First-principles data

Calculations on orthorhombic AlB3As4 [Amm2] with r²SCAN (remark: doubtful) yield a hole effective mass (harmonic mean over directions) of 0.681 m_0.

With PBE+D4, we obtain for LuPO4 [P6222] a hole effective mass (harmonic mean over directions) of 4.039 m_0.

With LAK, we obtain for monoclinic LiCO2 [P2_1/c] a hole effective mass (harmonic mean over directions) of 1.760 m_0.

Calculations on tetragonal YPaO4 (yttrium protactinium oxide) [I4_1/amd] (biaxial ε∥ = +3%, (001) plane) with r²SCAN yield a hole effective mass (harmonic mean over directions) of 1.115 m_0, a strain energy per atom of 30.90 meV atom⁻¹ and a mean in-plane stress σ∥ (positive = tensile) of 12.29 GPa.

Calculations on tetragonal Ba2ZrPbO6 (barium zirconium lead oxide) [P4/mmm] with RPBE (remark: doubtful) yield a hole effective mass (harmonic mean over directions) of 1.535 m_0.

With PBE, we obtain for ScIn2GaN4 [Cmmm] (-1.2% biaxial strain in the (001) plane) (remark: doubtful) a hole effective mass (harmonic mean over directions) of 0.531 m_0.

With PBE, we obtain for an atomically thin sheet of AgInI2 (silver indium iodide) (remark: doubtful) a hole effective mass (harmonic mean over directions) of 0.831 m_0.

With TASK, we obtain for trigonal PbZnSe2 (lead zinc selenide) [P3m1] a hole effective mass (harmonic mean over directions) of 0.543 m_0.

With revTPSS, we obtain for monoclinic Sn3Ge2SiN8 [Pm] (uniaxial strain ε = +1.5% along [100]) (remark: doubtful) a hole effective mass (harmonic mean over directions) of 1.633 m_0.

Calculations on rhombohedral Al4PAsSb2 [R3m] with PBEsol yield a hole effective mass (harmonic mean over directions) of 0.236 m_0.

With LDA, we obtain for monoclinic Sc3Al2N5 (scandium aluminum nitride) [C2/m] a hole effective mass (harmonic mean over directions) of 0.423 m_0.

With PBEsol, we obtain for tetragonal SrAl2PbO6 (strontium aluminum lead oxide) [I-42m] (constrained to the SrAl2TiO6 lattice) (remark: doubtful: the gap is so narrow that the bands may be inverted) a hole effective mass (harmonic mean over directions) of 1.333 m_0.

Calculations on NaNS2 [Imm2] with WC yield a hole effective mass (harmonic mean over directions) of 2.540 m_0.

Calculations on tetragonal K3TaO8 (potassium tantalum oxide) [I-42m] (biaxial ε∥ = -1.5%, (001) plane) with PBEsol (remark: doubtful) yield a hole effective mass (harmonic mean over directions) of 3.554 m_0.

Calculations on CdHfCl6 [R-3m] with rev-vdW-DF2 yield a hole effective mass (harmonic mean over directions) of 3.810 m_0.

With r²SCAN, we obtain for rhombohedral PbAl2ZrO6 (lead aluminum zirconium oxide) [R32] a hole effective mass (harmonic mean over directions) of 1.283 m_0.